Calculated properties

According to LAK on r2SCAN geometries, a Zn atom (bonded to 4 O; 3.76 Å from the defect) at an O vacancy (charge +2; the missing O was bonded to 1 Ga and 3 Zn; nearest metals Zn at 2.1 Å, Zn at 2.3 Å, Ga at 2.9 Å, Zn at 2.9 Å and Zn at 3.4 Å) in amorphous mixed oxide of indium, gallium and zinc in the atomic proportions 1:1:2 (remark: such values missed their lab check; a learned potential made the glass) has a ⁶⁷Zn quadrupole coupling C_Q (eQV_zz/h) of -19.0 MHz.